## yttrium(III) selenide (Y2Se3) [R-3m]
DFT (LDA) results
elastic constant C33: 42.30 GPa
elastic constant C44: 7.72 GPa
Poisson's ratio (Hill average): 0.282